DFT results

crystal & symmetry & method & result \\
\hline
ZrLa$_2$S$_5$ & Pnma, #62 & r²SCAN+SOC & SOC-induced valence-band spin splitting 0.00 meV; VB spin-splitting coefficient α 0.00 eV Å; conduction-band spin splitting 0.00 meV; conduction-band spin-splitting constant α 0.00 eV Å \\
Ca3CuSn3 & C2/m & r²SCAN & elastic stiffness constant C$_{46}$ 1.6 GPa \\
Mg$_3$Y$_2$La & P4/mmm, #123 & r²SCAN & μ_0M_s 0.004 T; spin polarization of the density of states at the Fermi level 2 % \\
Ti$_5$Si$_2$Sb & I4/mcm, #140 & r²SCAN & electronic DOS at the Fermi energy 0.84 per eV per atom \\